DFT results

* Ta2Al (space group Cmcm): PET-OMat-S (machine-learned potential) (remark: doubtful: it relaxed to a cell whose proportions differ from the given one's by over 8%) average volume per atom 17.5 A^3/atom
* MgZn2S3 (space group P3m1), +1% biaxial strain in the (0001) plane: LDA calculated minimum direct energy gap 2.404 eV
* Ir2MoMg (space group P4/mmm): LDA average volume per atom 14.5 A^3/atom
* AuSi (space group Pnma): HSE06 average volume per atom 18.7 A^3/atom
* Al2GaBAs4 (space group Amm2): PBEsol (remark: without LO-TO splitting) maximum zone-center phonon frequency (no LO-TO splitting) 541 cm^-1
* ordered Ba0.5Ca0.5AgAs0.5P0.5 (space group C2/m): r²SCAN directionally averaged hole effective mass (harmonic mean) 0.093 m_0, highest Γ-point phonon frequency of the simulation cell 266.1 cm^-1, mixing energy relative to BaCaAg2As2 and BaCaAg2P2 in the P-3m1 structure 1.418 meV/atom
* ordered Sn0.4Si0.1Ge0.5 (space group R3m), at p = 1 GPa: PBEsol density of electronic states g(E) within roughly 0.2 eV on either side of the Fermi level 0.118 states/eV per atom
* Cu4ZrIn (space group F-43m): r²SCAN ρ 8.754 g/cm³, average nearest-neighbor distance ⟨d_NN⟩ 2.628 Å, cell length a 7.042 Å, avg. NN distance at the In site (16 neighbors) 2.952 Å
* CaAl2SiSn (space group P3m1): PBEsol wavenumber of the lowest-lying optical phonon at the Brillouin zone centre (negative if imaginary) 79.46 cm^-1, ab-plane electron-phonon resistivity at 300 K 37.75 micro-ohm cm, phonon contribution to the c-axis resistivity at 300 K 128.0 micro-ohm cm, electron-phonon coupling strength λ 0.337, average distance an electron travels between collisions at 300 K 7.696 nm
* LaIrZn (space group P-6m2), +1.6% uniaxial strain along [1-100]: PBEsol average volume per atom 21.2 A^3/atom
* In2Sn5TiO2 (space group I4/mmm): r2SCAN+D3(BJ) (remark: doubtful: the cell and its end members may not have kept one structure) mixing energy relative to Ti3InO and Sn3InO in the Pm-3m structure 14.19 meV/atom
* NbSi (space group Cmcm): r²SCAN average volume per atom 15.3 A^3/atom